Calculated properties

Compound & Space group & System & Theory & Remark & Result \\
\hline
MgZn & Pmmn & (100) surface, d_slab = 9.3 Å & WC & doubtful & density of states within about 0.2 eV of the Fermi energy 0.323 states/eV per atom \\
Si₂CGe & P3m1 & - & AM05 & - & density of states within about 0.2 eV of the Fermi energy 0.260 states/eV per atom; average band velocity magnitude at EF 5.683 10⁵ m/s \\
HfTiN₂ & Pmmn & (010) surface, d_slab = 6.6 Å & r2SCAN+rVV10 & - & density of states within about 0.2 eV of the Fermi energy 0.360 states/eV per atom \\
IrNiGe₂ & P2₁/m & (010) surface, d_slab = 7.2 Å & PBEsol & - & density of states within about 0.2 eV of the Fermi energy 0.561 states/eV per atom \\
PtPdSi₂ & Pmn2₁ & (100) surface, d_slab = 7.1 Å & LDA & - & density of states within about 0.2 eV of the Fermi energy 0.392 states/eV per atom \\
AlWCN & P3m1 & (112̄0) surface, d_slab = 7.8 Å & PBE & - & density of states within about 0.2 eV of the Fermi energy 0.333 states/eV per atom \\
RuPb₂ & P4₂/mnm & (100) surface, d_slab = 16.8 Å & PW91 & doubtful & density of states within about 0.2 eV of the Fermi energy 0.430 states/eV per atom \\
GaSb & P4/mmm & - & WC & - & density of states within about 0.2 eV of the Fermi energy 0.416 states/eV per atom \\